compound & system & theory & remark & transition-state Bader charge q of the reacting silicon atom [e] & transition-state Bader charge q of the reacting oxygen atom [e] & transition-state Bader charge q of the reacting phosphorus atom [e] & transition-state Bader charge q of the reacting fluorine atom [e] \\
\hline
SiO2(101) surface in the α-cristobalite phase with a silanol number of 4.9 OH/nm² (single silanols) & etch step (*O)2SiF2 + PF5(g) → (*O)SiF3 + *OPF4 (PF5 breaking the Si-O back bond; once the site has reacted with 1 HF), lateral cell size: 1.63 nm² & r²SCAN+rVV10 & charges from the smooth valence density & 3.29 & -1.55 & 3.83 & -0.81 \\